## monoclinic ordered Hf0.25Ti0.75Si0.75Ge0.25 (space group #6)
r²SCAN results
average DOS within approximately ±0.2 eV of the Fermi level: 0.274 states/eV per atom

## WGeSi (space group Cmcm)
RPBE results
remark: doubtful
average DOS within approximately ±0.2 eV of the Fermi level: 0.169 states/eV per atom

## Pd2GeSi (space group P21)
LDA results
average DOS within approximately ±0.2 eV of the Fermi level: 0.292 states/eV per atom

## trigonal Ge3C (space group #156), under +4.5% shear between [1-100] and [0001]
GFN1-xTB (tight binding) results
average DOS within approximately ±0.2 eV of the Fermi level: 0.114 states/eV per atom
strain-induced change in total energy: 4.322 meV/atom
shearing stress: 1.646 GPa